Relaxed structures from a DFT study of As on Ga's site at the Ga core of the 30° Shockley partial in GaP (F-43m)

They can include metastable forms and reference structures, such as a clean host or a free molecule. Learned potentials proposed many of the starting structures, and made any amorphous part.

The defect in the dipole's cell (AsGa287P288), relaxed in r2SCAN:
576
Lattice="20.6184 -18.908 0.9328 19.5518 18.908 -0.8187 0 0 15.4207" pbc="T T T"
P 12.019 9.046 -0.342
Ga 27.618 9.828 -0.277
P 16.533 5.899 -0.174
Ga 25.439 6.671 -0.197
P 18.74 9.035 -0.156
P 25.408 9.029 -0.201
Ga 14.263 9.825 -0.223
Ga 20.967 9.815 -0.151
P 14.287 12.191 -0.198
P 21.069 2.744 -0.067
Ga 16.598 3.543 -0.11
Ga 23.286 3.531 -0.092
P 23.221 5.889 -0.145
Ga 18.765 6.676 -0.143
P 20.969 12.175 -0.117
Ga 16.529 12.971 -0.126
Ga 23.189 12.958 -0.145
P 23.212 15.318 -0.072
Ga 21.179 0.386 0.045
P 16.593 15.332 -0.043
Ga 18.834 16.133 -0.018
P 12.472 -0.442 0.14
Ga 14.626 0.398 0.052
Ga 25.836 -2.736 0.231
Ga 12.492 -2.808 0.276
P 28.171 -6.671 0.389
Ga 10.314 -6.06 0.45
P 30.427 -3.449 0.388
Ga 30.41 -5.835 0.481
P 10.346 -3.745 0.455
P 8.068 -6.739 0.57
Ga 5.863 -2.792 0.688
Ga 32.695 -2.703 0.827
P 5.909 -0.414 0.824
Ga 3.76 0.421 0.929
P 39.644 -0.408 1.06
Ga 37.44 0.395 1.118
P 32.868 -0.358 1.229
P 4.062 2.769 1.159
Ga 6.331 3.541 1.222
P 6.388 5.903 1.323
Ga 33.162 3.601 1.441
P 33.196 5.951 1.476
Ga 8.642 6.663 1.502
P 9.216 -0.603 1.615
P 10.987 2.697 1.626
P 30.951 2.885 1.608
Ga 28.757 6.727 1.609
P 28.739 9.074 1.63
Ga 10.899 9.861 1.56
Ga 13.214 3.532 1.733
P 13.163 5.893 1.66
P 26.557 5.901 1.722
Ga 15.401 6.68 1.739
P 15.387 9.041 1.718
Ga 24.299 9.81 1.735
P 24.404 2.748 1.839
P 17.722 2.75 1.84
Ga 19.947 3.532 1.85
Ga 26.614 3.539 1.776
P 19.884 5.89 1.792
Ga 22.108 6.671 1.783
P 22.078 9.03 1.773
Ga 17.623 9.822 1.769
P 17.637 12.183 1.804
P 24.294 12.168 1.765
Ga 19.868 12.969 1.821
P 28.887 -0.392 1.882
Ga 24.535 0.39 1.937
P 19.919 15.33 1.902
Ga 22.145 16.129 1.884
P 15.649 -0.398 2.032
P 22.322 -0.401 1.973
Ga 11.306 0.374 1.994
Ga 17.86 0.396 1.991
P 18.011 -16.143 2.121
Ga 20.235 -15.345 2.09
P 20.228 -3.529 2.113
Ga 15.776 -2.757 2.132
Ga 22.458 -2.757 2.111
P 20.299 -12.981 2.164
Ga 15.859 -12.184 2.222
Ga 22.544 -12.231 2.2
Ga 18.06 -9.042 2.215
P 18.063 -6.685 2.184
P 24.782 -6.692 2.223
Ga 20.28 -5.883 2.183
P 13.571 -3.561 2.221
P 26.976 -3.534 2.2
Ga 29.208 -2.709 2.24
Ga 30.94 0.627 2.241
P 22.652 -9.896 2.343
P 15.847 -9.827 2.252
Ga 24.835 -9.055 2.277
Ga 13.61 -5.921 2.262
Ga 27.019 -5.896 2.292
Ga 9.19 -2.891 2.307
P 29.286 -9.865 2.396
Ga 11.414 -9.076 2.37
P 11.402 -6.726 2.398
P 31.535 -6.666 2.443
Ga 6.956 -5.962 2.511
P 6.975 -3.611 2.561
Ga 7.216 0.389 2.631
Ga 33.787 -5.91 2.652
P 33.84 -3.549 2.735
Ga 36.105 -2.777 2.826
P 2.734 -0.41 2.863
Ga 0.535 0.401 2.918
P 36.339 -0.418 3.028
Ga 34.146 0.362 3.125
P 7.502 2.708 3.136
P 34.248 2.753 3.325
Ga 32.093 6.719 3.425
Ga 9.781 3.445 3.479
Ga 29.884 3.694 3.548
P 9.777 5.834 3.461
P 29.855 6.017 3.538
P 12.018 9.044 3.514
Ga 12.015 6.665 3.562
Ga 14.26 9.829 3.634
Ga 27.63 9.833 3.576
P 14.35 2.743 3.703
P 27.725 2.756 3.697
Ga 16.587 3.532 3.749
P 16.528 5.891 3.682
P 23.228 5.892 3.708
Ga 18.761 6.673 3.713
Ga 25.446 6.681 3.655
P 18.741 9.033 3.698
P 25.415 9.039 3.652
Ga 20.969 9.818 3.704
P 14.279 12.196 3.66
P 20.98 12.181 3.736
Ga 16.522 12.972 3.734
Ga 23.204 12.968 3.709
Ga 27.801 0.373 3.826
P 21.074 2.747 3.786
Ga 23.289 3.532 3.762
P 16.576 15.333 3.823
P 23.257 15.333 3.78
Ga 18.814 16.13 3.843
P 19.001 -0.393 3.912
P 25.604 -0.405 3.904
Ga 14.474 0.392 3.931
Ga 21.21 0.39 3.891
P 21.335 -16.141 4.012
Ga 23.579 -15.36 4.036
Ga 19.11 -2.747 4.03
P 12.231 -0.418 4.038
Ga 16.903 -15.349 4.065
P 16.961 -12.984 4.132
P 23.654 -13.006 4.126
Ga 19.183 -12.196 4.1
P 19.202 -9.833 4.123
P 21.412 -6.691 4.105
Ga 16.95 -5.904 4.115
Ga 23.645 -5.908 4.134
P 16.9 -3.546 4.055
P 23.588 -3.549 4.06
Ga 12.439 -2.772 4.136
Ga 25.818 -2.755 4.093
Ga 25.891 -12.204 4.177
P 25.951 -9.836 4.212
Ga 14.744 -9.051 4.189
Ga 21.433 -9.052 4.158
P 14.735 -6.696 4.174
P 28.177 -6.667 4.245
P 30.443 -3.444 4.239
P 12.535 -9.846 4.269
Ga 28.185 -9.046 4.309
Ga 10.259 -5.903 4.314
Ga 30.417 -5.831 4.334
P 10.221 -3.511 4.326
P 8.06 -6.721 4.425
Ga 5.937 -2.793 4.536
P 6.191 -0.427 4.633
Ga 32.733 -2.732 4.669
Ga 31.009 0.623 4.723
Ga 3.944 0.388 4.755
P 39.58 -0.409 4.933
Ga 37.38 0.399 5.001
P 4.098 2.746 5.012
P 33.061 -0.412 5.073
Ga 6.352 3.528 5.064
P 6.401 5.894 5.169
Ga 33.185 3.608 5.276
P 33.207 5.956 5.332
P 30.988 2.869 5.425
Ga 8.65 6.66 5.353
Ga 10.905 9.863 5.42
P 10.945 2.672 5.506
P 13.151 5.876 5.519
Ga 28.752 6.735 5.49
P 28.736 9.079 5.495
Ga 13.194 3.507 5.598
Ga 26.605 3.543 5.612
P 19.885 5.889 5.646
P 26.553 5.905 5.578
Ga 15.393 6.671 5.594
Ga 22.109 6.67 5.636
P 15.384 9.034 5.57
P 22.077 9.028 5.627
Ga 17.622 9.816 5.623
Ga 24.297 9.806 5.59
P 24.288 12.162 5.625
P 29.065 -0.342 5.727
P 24.397 2.747 5.695
P 17.727 2.751 5.693
Ga 19.951 3.531 5.703
P 17.639 12.178 5.655
Ga 19.87 12.967 5.672
P 19.925 15.329 5.747
Ga 22.151 16.131 5.724
P 15.67 -0.404 5.829
P 22.3 -0.405 5.844
Ga 17.874 0.397 5.813
Ga 24.503 0.388 5.818
Ga 20.224 -15.343 5.948
P 17.998 -16.141 5.98
P 20.293 -12.982 6.021
Ga 22.526 -12.195 6.038
P 18.065 -6.685 6.044
Ga 20.289 -5.902 6.027
P 13.574 -3.566 6.042
P 20.229 -3.543 5.967
Ga 15.778 -2.762 5.971
Ga 22.453 -2.761 5.969
Ga 11.176 0.364 6.044
Ga 15.868 -12.18 6.075
P 15.867 -9.824 6.102
P 22.556 -9.833 6.078
Ga 18.088 -9.044 6.057
Ga 24.794 -9.047 6.11
P 24.787 -6.683 6.076
Ga 13.614 -5.924 6.101
Ga 27.027 -5.885 6.144
P 26.996 -3.519 6.051
Ga 29.235 -2.678 6.087
Ga 11.412 -9.079 6.195
P 11.405 -6.73 6.189
P 29.297 -9.868 6.256
P 31.533 -6.665 6.301
Ga 6.95 -5.974 6.377
Ga 9.157 -2.889 6.375
Ga 33.783 -5.907 6.518
P 6.95 -3.627 6.456
P 33.828 -3.544 6.614
Ga 36.089 -2.765 6.693
P 2.765 -0.407 6.652
Ga 0.562 0.402 6.725
Ga 7.084 0.407 6.686
P 36.27 -0.402 6.925
Ga 34.059 0.421 7.047
P 7.467 2.735 7.015
P 9.157 -0.597 7.062
P 34.236 2.786 7.192
Ga 9.76 3.463 7.35
P 9.771 5.845 7.32
Ga 32.088 6.726 7.277
Ga 29.892 3.591 7.381
P 29.872 5.95 7.384
Ga 12.013 6.667 7.419
P 12.024 9.045 7.37
Ga 27.615 9.828 7.433
P 27.708 2.773 7.541
P 16.533 5.9 7.536
Ga 25.439 6.671 7.513
P 25.407 9.028 7.509
Ga 14.266 9.825 7.489
P 14.288 12.191 7.513
Ga 27.879 0.42 7.619
P 14.373 2.743 7.556
P 21.069 2.743 7.644
Ga 16.597 3.545 7.599
Ga 23.286 3.53 7.619
P 23.221 5.888 7.565
Ga 18.765 6.676 7.567
P 18.74 9.034 7.554
Ga 20.967 9.815 7.56
P 20.969 12.175 7.593
Ga 16.53 12.971 7.584
Ga 23.189 12.957 7.566
P 23.212 15.317 7.639
P 25.665 -0.393 7.73
P 16.594 15.332 7.668
Ga 18.834 16.133 7.693
P 18.963 -0.398 7.772
Ga 14.626 0.398 7.762
Ga 21.179 0.385 7.755
P 21.343 -16.14 7.857
Ga 16.903 -15.345 7.927
Ga 23.583 -15.347 7.87
P 16.883 -3.543 7.912
P 23.597 -3.543 7.913
Ga 19.099 -2.755 7.879
Ga 25.828 -2.746 7.94
P 12.472 -0.442 7.85
P 16.961 -12.981 7.99
P 23.648 -12.986 7.958
Ga 19.184 -12.195 7.957
Ga 25.892 -12.211 8.022
P 19.202 -9.833 7.98
P 25.922 -9.841 8.047
Ga 14.745 -9.048 8.036
Ga 21.43 -9.048 7.988
P 14.722 -6.69 8.03
P 21.416 -6.686 7.96
Ga 16.94 -5.902 7.969
Ga 23.649 -5.903 7.987
Ga 12.491 -2.808 7.986
P 12.524 -9.825 8.12
P 28.17 -6.671 8.1
P 30.427 -3.449 8.099
Ga 28.164 -9.05 8.151
Ga 10.314 -6.06 8.159
Ga 30.41 -5.835 8.192
P 10.345 -3.745 8.166
P 8.068 -6.739 8.28
Ga 5.864 -2.793 8.398
Ga 32.695 -2.701 8.536
P 5.91 -0.416 8.534
Ga 3.761 0.418 8.639
P 39.645 -0.407 8.77
Ga 37.441 0.396 8.828
P 32.869 -0.355 8.938
P 4.064 2.765 8.866
Ga 6.332 3.54 8.932
P 6.389 5.903 9.033
Ga 33.164 3.602 9.15
P 33.199 5.952 9.186
Ga 8.643 6.661 9.213
P 9.216 -0.603 9.326
P 10.988 2.696 9.337
P 30.952 2.886 9.318
Ga 28.757 6.728 9.319
P 28.736 9.074 9.338
Ga 10.901 9.861 9.27
Ga 13.215 3.531 9.444
P 13.164 5.892 9.371
P 26.558 5.901 9.432
Ga 15.402 6.68 9.45
P 15.389 9.041 9.43
Ga 24.299 9.811 9.446
P 24.404 2.747 9.549
P 17.722 2.752 9.549
Ga 26.614 3.538 9.486
P 19.884 5.89 9.502
Ga 22.108 6.671 9.493
P 22.078 9.03 9.483
Ga 17.624 9.821 9.48
P 17.638 12.183 9.514
P 24.294 12.168 9.475
Ga 19.868 12.969 9.531
P 28.887 -0.392 9.593
Ga 24.535 0.388 9.647
Ga 19.948 3.532 9.56
P 19.919 15.33 9.613
Ga 22.145 16.129 9.595
P 15.649 -0.398 9.742
P 22.322 -0.402 9.683
Ga 11.307 0.373 9.705
Ga 17.858 0.399 9.697
P 18.012 -16.143 9.831
Ga 20.235 -15.346 9.8
P 20.231 -3.539 9.814
Ga 15.775 -2.757 9.84
Ga 22.457 -2.759 9.819
P 20.297 -12.984 9.874
Ga 15.861 -12.183 9.93
Ga 22.529 -12.2 9.89
P 22.552 -9.836 9.909
Ga 18.082 -9.044 9.905
P 18.065 -6.684 9.894
P 24.78 -6.69 9.93
Ga 20.288 -5.897 9.874
P 13.57 -3.56 9.93
P 26.974 -3.536 9.909
Ga 29.206 -2.71 9.95
P 15.862 -9.826 9.951
Ga 24.789 -9.053 9.962
Ga 13.609 -5.92 9.969
Ga 27.017 -5.897 10
Ga 9.19 -2.891 10.018
Ga 30.94 0.628 9.951
P 29.289 -9.866 10.102
Ga 11.41 -9.076 10.075
P 11.402 -6.725 10.107
P 31.535 -6.667 10.154
Ga 6.956 -5.962 10.221
P 6.975 -3.61 10.273
Ga 7.216 0.389 10.342
Ga 33.788 -5.91 10.362
P 33.84 -3.549 10.445
Ga 36.105 -2.777 10.536
P 2.734 -0.41 10.573
Ga 0.535 0.401 10.629
P 36.339 -0.418 10.737
Ga 34.146 0.362 10.835
P 7.502 2.708 10.847
P 34.248 2.753 11.035
Ga 32.093 6.719 11.133
Ga 9.781 3.444 11.19
P 9.777 5.834 11.172
P 29.855 6.018 11.248
P 12.018 9.044 11.225
Ga 29.884 3.694 11.257
Ga 12.015 6.665 11.273
Ga 14.26 9.829 11.344
Ga 27.63 9.833 11.286
P 14.351 2.743 11.414
P 27.725 2.756 11.406
P 16.528 5.891 11.393
P 23.229 5.892 11.418
Ga 18.762 6.673 11.423
Ga 25.446 6.681 11.365
P 18.742 9.033 11.409
P 25.415 9.039 11.363
Ga 20.97 9.818 11.415
P 14.279 12.196 11.371
P 20.98 12.18 11.447
Ga 16.522 12.972 11.444
Ga 23.205 12.968 11.42
Ga 27.801 0.373 11.536
P 21.074 2.747 11.496
Ga 16.588 3.531 11.459
Ga 23.289 3.533 11.471
P 16.576 15.332 11.533
P 23.257 15.333 11.491
P 18.999 -0.389 11.615
P 25.604 -0.404 11.614
Ga 14.474 0.392 11.641
Ga 21.21 0.39 11.6
Ga 18.815 16.13 11.553
P 21.335 -16.14 11.721
Ga 23.576 -15.351 11.731
Ga 19.107 -2.742 11.725
P 12.231 -0.418 11.749
Ga 16.903 -15.35 11.775
P 16.96 -12.984 11.842
P 23.648 -12.993 11.814
Ga 19.181 -12.197 11.807
P 19.192 -9.833 11.832
Ga 21.416 -9.041 11.813
P 21.409 -6.682 11.812
Ga 16.947 -5.902 11.819
Ga 23.644 -5.905 11.84
P 16.898 -3.544 11.763
P 23.587 -3.547 11.77
Ga 12.439 -2.772 11.846
Ga 25.818 -2.754 11.803
Ga 25.887 -12.202 11.884
P 25.932 -9.834 11.897
Ga 14.737 -9.05 11.881
P 14.733 -6.695 11.881
P 30.442 -3.445 11.949
P 12.531 -9.846 11.971
Ga 28.174 -9.046 12.002
P 28.176 -6.667 11.953
Ga 10.259 -5.902 12.024
Ga 30.416 -5.832 12.044
P 10.221 -3.511 12.036
P 8.06 -6.72 12.136
Ga 5.936 -2.791 12.247
P 6.189 -0.424 12.344
Ga 32.732 -2.733 12.378
Ga 31.009 0.624 12.431
Ga 3.942 0.394 12.462
P 39.58 -0.409 12.643
Ga 37.379 0.396 12.711
P 4.093 2.757 12.714
P 33.059 -0.414 12.782
Ga 6.35 3.53 12.772
P 6.398 5.897 12.876
Ga 33.183 3.607 12.985
P 33.204 5.955 13.042
P 30.986 2.869 13.134
Ga 8.647 6.662 13.061
Ga 10.898 9.863 13.125
P 10.944 2.673 13.216
P 13.151 5.876 13.23
Ga 28.752 6.736 13.199
P 28.737 9.08 13.204
Ga 13.194 3.508 13.309
Ga 26.605 3.543 13.322
P 26.553 5.905 13.288
Ga 15.394 6.67 13.304
Ga 22.109 6.67 13.346
P 15.384 9.034 13.281
P 22.078 9.028 13.338
Ga 17.621 9.817 13.333
Ga 24.298 9.806 13.301
P 24.289 12.162 13.336
P 29.065 -0.341 13.438
P 24.397 2.749 13.405
P 17.728 2.75 13.403
Ga 19.952 3.532 13.413
P 19.885 5.89 13.356
P 17.64 12.178 13.365
Ga 19.87 12.968 13.382
Ga 22.151 16.134 13.434
P 15.671 -0.403 13.54
Ga 17.875 0.395 13.521
Ga 24.503 0.39 13.527
P 19.925 15.329 13.457
P 22.3 -0.403 13.554
P 17.996 -16.143 13.69
Ga 20.223 -15.347 13.657
P 20.289 -12.983 13.73
Ga 22.526 -12.214 13.739
P 22.607 -9.865 13.667
Ga 18.048 -9.038 13.741
Ga 20.271 -5.871 13.711
P 20.221 -3.52 13.665
Ga 15.778 -2.761 13.68
Ga 22.453 -2.759 13.678
Ga 15.864 -12.181 13.784
P 15.839 -9.824 13.8
Ga 24.815 -9.041 13.812
P 18.058 -6.68 13.751
P 24.789 -6.679 13.784
Ga 13.614 -5.925 13.811
P 13.575 -3.566 13.753
P 26.997 -3.517 13.761
Ga 29.236 -2.677 13.798
Ga 11.176 0.365 13.754
Ga 11.414 -9.079 13.903
P 11.405 -6.731 13.899
Ga 27.03 -5.883 13.854
P 29.287 -9.866 13.957
P 31.533 -6.665 14.011
Ga 6.95 -5.973 14.088
Ga 9.157 -2.889 14.086
Ga 33.783 -5.907 14.228
P 6.95 -3.626 14.166
P 33.827 -3.544 14.324
Ga 36.088 -2.765 14.404
P 2.766 -0.403 14.362
Ga 0.562 0.402 14.435
Ga 7.083 0.408 14.396
P 36.268 -0.402 14.635
P 7.464 2.737 14.724
P 9.156 -0.597 14.772
Ga 34.055 0.416 14.758
P 34.229 2.779 14.902
P 9.768 5.847 15.029
Ga 32.086 6.726 14.988
Ga 9.758 3.465 15.059
Ga 29.893 3.592 15.092
P 29.871 5.95 15.094
Ga 12.011 6.668 15.128
Ga 27.882 0.424 15.329
P 14.373 2.743 15.266
P 27.709 2.776 15.252
P 25.668 -0.385 15.44
P 18.963 -0.395 15.483
P 21.342 -16.139 15.567
Ga 16.894 -15.356 15.638
Ga 23.583 -15.347 15.579
P 16.882 -3.541 15.623
P 23.606 -3.528 15.624
Ga 19.099 -2.752 15.591
P 16.947 -12.996 15.701
P 23.648 -12.985 15.668
Ga 19.167 -12.22 15.666
Ga 25.894 -12.211 15.732
P 19.059 -9.874 15.678
Ga 14.741 -9.048 15.749
As 21.428 -9.05 15.706
P 14.72 -6.69 15.741
P 21.409 -6.55 15.653
Ga 16.937 -5.9 15.68
Ga 23.669 -5.884 15.697
P 12.521 -9.825 15.832
P 25.924 -9.84 15.758
Ga 28.167 -9.05 15.86
